formula  space group  system  functional  remark  result
cubic Y₂O₃  Ia-3, #206  oxygen divacancy (Va_O–Va_O), charge +1, spin 1/2, about C2 symmetry, nucleus: Y with 5 O at 2.22 to 2.32 Å, 4.19 Å from the atom with the most spin, mean of 2 alike  r²SCAN on HSE06 geometries  hardly checked against measurements for such a metal; the orbital term is left out, and may be large; the isotropic part lacks core polarization  A_iso(⁸⁹Y) -40.5 MHz; A_dip(⁸⁹Y) (A∥ = A_iso + 2A_dip) -2.46 MHz
adlayer of cymene on Ru(10-11)  -  1.59 nm² cell, cymene: p-cymene  RPBE//rev-vdW-DF2  not checked against measurements; a forced packing, past saturation  E_ads per adsorbate at 2.5 nm⁻² (average, negative = bound) 1.14 eV